Calculated properties

α-cristobalite SiO2(101) with 4.9 single silanols per nm², surface O atom (bonded to H and Si, and to Hf of the adsorbate; donating an H bond to O; 0.1 Å below the adsorbate-free surface's top heavy atom) beside the adsorbed product of the step O-H* + HfBr4 → O-HfBr3* + HBr, coverage 0.61 per nm² / PBEsol ΔSCF on r2SCAN+rVV10 geometries (remark: its lab check passed, but had no case like this; the product may have lower forms) / O 1s binding energy (referenced to the vacuum level of the adsorbate-free surface, calibrated to one measured line) 539.14 eV / O 1s chemical shift referenced to the substrate's own O 1s line 1.19 eV